Simulation summary

[HSE06 on r2SCAN geometries] am-InGaZnO4, Zn atom (bonded to 5 O; 3.42 Å from the defect) at interstitial H (charge -1; as H on metal; nearest metals Zn at 1.7 Å, Zn at 1.7 Å, Ga at 2.8 Å, Zn at 3.4 Å and Ga at 3.5 Å) (remark: such values missed their lab check; a learned potential made the glass; usually not the lowest form at this charge; includes a lasting rearrangement of the glass): ⁶⁷Zn quadrupolar coupling constant C_Q = -25.6 MHz